PBEsol predicts that the 180° domain wall on (010) in polar orthorhombic (Pca21) ZrO2 (with the tetragonal pattern reversed and the polar layers in register, which is locally Pbca, strained across the polar axis by -3% along a and 0% along b) (remark: not checked against measurements) has a wall energy of -33.1 mJ/m², a barrier for the whole wall to move one step (with oxygen staying in its cation tetrahedron) of 315.5 mJ/m² and a change in polarization across the wall (with oxygen staying in its cation tetrahedron) of 116.7 μC/cm².
r2SCAN predicts that the 180° domain wall on (010) in polar orthorhombic (Pca21) HfO2 (with the tetragonal pattern kept and the polar layers in register) (remark: not checked against measurements) has a wall energy of 387 mJ/m², a barrier for the whole wall to move one step (with oxygen staying in its cation tetrahedron) of 85.9 mJ/m² and a change in polarization across the wall (with oxygen staying in its cation tetrahedron) of 104.2 μC/cm².
r2SCAN+rVV10 gives the (10-10)-oriented 180° wall in LiTaO3 (R3c) (X-wall, +3% biaxial strain in the basal plane) (remark: not checked against measurements; the cell's two walls differ) a wall energy of 75.5 mJ/m², a barrier for the whole wall to move one step of 7.4 mJ/m² and a field that removes the barrier for the whole wall to move at 0 K of 1.1 MV/cm.
r2SCAN gives the 180° DW on (10-10) in wurtzite-type AlN (m-plane IDB*, -1% basal-plane biaxial strain) (remark: not checked against measurements) a wall energy of 256 mJ/m², a barrier for the whole wall to move one step of 593.4 mJ/m² and a change in polarization across the wall of 278.8 μC/cm².
HSE06 on r2SCAN+rVV10 geometries gives the 180° domain wall on (010) in polar orthorhombic (Pca21) Hf0.929Ti0.071O2 (phase flip of the tetragonal pattern, polar layers coincident across the wall, Pbca-like local stacking, a single random decoration of 168 lattice sites) (remark: not checked against measurements) a wall energy of -9 mJ/m² and a mean barrier for the wall to move one step, held flat (with oxygen crossing the cation plane) of 274 mJ/m².
r2SCAN on r2SCAN+rVV10 geometries gives the 180° DW on (11-20) in wurtzite-type Al0.917Lu0.083N ((11-20) armchair IDB, one 240-site random-alloy cell) (remark: not checked against measurements) a wall energy of 247 mJ/m² and a mean barrier for the wall to move one step, held flat of 279 mJ/m².
PBEsol gives the 180° domain wall on (100) in polar orthorhombic (Pca21) Hf0.5Zr0.5O2 (with the tetragonal pattern reversed and the polar layers shifted by half a cell, cations ordered in planes that alternate along c) (remark: not checked against measurements) a wall energy of 757.7 mJ/m², a barrier for the whole wall to move one step (with oxygen staying in its cation tetrahedron) of 274.6 mJ/m² and a change in polarization across the wall (with oxygen staying in its cation tetrahedron) of 108.8 μC/cm².
HSE06 on r2SCAN+rVV10 geometries gives the 180° domain wall on the (100) plane in tetragonal KNbO3 (-1% biaxial strain, ⊥ Ps) (remark: not checked against measurements) a wall energy of 16.9 mJ/m².
r2SCAN+rVV10 gives the 180° DW on (10-10) in wurtzite-type Al0.417In0.583N (zigzag IDB*, single disorder realization, 216 sites) (remark: not checked against measurements) a wall energy of 263 mJ/m².
r2SCAN+rVV10 predicts that the 180° DW on (11-20) in wurtzite-type BN (a-plane (armchair) inversion domain boundary, -4% basal-plane biaxial strain) (remark: not checked against measurements) has a wall energy of 1127.9 mJ/m², a barrier for the whole wall to move one step of 1054.1 mJ/m² and a change in polarization across the wall of 456.2 μC/cm².
HSE06 on r2SCAN+rVV10 geometries predicts that the 180° domain wall on (110) in tetragonal BaTiO3 (at -1% biaxial strain across the polar axis) (remark: not checked against measurements) has a wall energy of 19.1 mJ/m².
LDA on r2SCAN+rVV10 geometries predicts that the 180° DW on (31-40) in wurtzite-type CdSe (IDB* wall with one kink per 3.5 unit cells, moving by kink propagation, +3% biaxial strain in the basal plane) (remark: not checked against measurements) has a wall energy of 93.5 mJ/m² and a barrier for the whole wall to move one step of 38.7 mJ/m².
PBEsol predicts that the 180° domain wall on (11-20) in wurtzite ZnO (the armchair inversion boundary) (remark: not checked against measurements) has a wall energy of 185.8 mJ/m², a barrier for the whole wall to move one step of 131.2 mJ/m² and a change in polarization across the wall of 170.6 μC/cm².
HSE06 on r2SCAN+rVV10 geometries gives the 180° DW on (31-40) in wurtzite-type ZnS (IDB* wall with one kink per 3.5 unit cells, moving by kink propagation) (remark: not checked against measurements) a wall energy of 153.5 mJ/m² and a barrier for the whole wall to move one step of 61.3 mJ/m².
LDA on r2SCAN+rVV10 geometries predicts that the 180° DW on (10-10) in wurtzite-type Al0.833Y0.083B0.083N (zigzag IDB*, single disorder realization, 216 sites) (remark: not checked against measurements; the walls aren't all flat) has a wall energy of 251 mJ/m² and a mean barrier for the wall to move one step, held flat of 511 mJ/m².
HSE06 on r2SCAN+rVV10 geometries predicts that the 180° DW on (11-20) in wurtzite-type BeO (a-plane (armchair) inversion domain boundary, +4% basal-plane biaxial strain) (remark: not checked against measurements) has a wall energy of 196.8 mJ/m² and a barrier for the whole wall to move one step of 250.0 mJ/m².
PBEsol predicts that the 180° domain wall on the (110) plane in tetragonal PbTiO3 (-2% biaxial strain, ⊥ Ps) (remark: not checked against measurements) has a wall energy of 258 mJ/m², a barrier for the whole wall to move one step of 410.8 mJ/m² and a change in polarization across the wall of 240.1 μC/cm².